Calculated properties

Task: estimate the r2SCAN meta-GGA result for RbK₂LaCl₆ (R3, rhombohedral).
Answer: volume per atom 36.1 Å³/atom

Q: What does rVV10 give for AlGa₃O₄F₄ (P3m1, trigonal)?
A: The volume per atom is 11.8 Å³/atom.